BiSnLa2 in Cmcm by r2SCAN meta-GGA → total magnetic moment per atom 0.00 μB/atom
Ga2YLaO6 in I-4 by r2SCAN meta-GGA → calculated density 5.91 g/cm^3, energy above the convex hull of competing phases 14 meV atom⁻¹, E_coh 6.07 eV per atom